DFT results

crystal & space group & case & method & result \\
\hline
La₂CuMn₃Ge₄ & No. 115 & neutral germanium-on-manganese antisite defect (Ge_Mn) (site 3 of 3), 30-site supercell & GGA-PBEsol & average DOS within approximately ±0.4 eV of the Fermi level 0.579 states/eV per atom; spin polarisation near the Fermi level -20.19 %; cell spin magnetic moment 18.01 μB; max. atomic spin moment ms 2.917 μB \\
La2Pd2Al3GaGe2 & C2 & - & SevenNet-0 (machine-learned potential) & maximum zone-centre phonon frequency ω_max of the modelled cell 341.2 cm⁻¹; ΔE_mix vs. Imm2 LaPdGa₂Ge and Imm2 LaPdAl₂Ge 3.177 meV per atom \\